Simulation summary

K2LaYTe4 (space group C2/m)
functional: DFT-PBEsol
atomic volume: 36 Å3/atom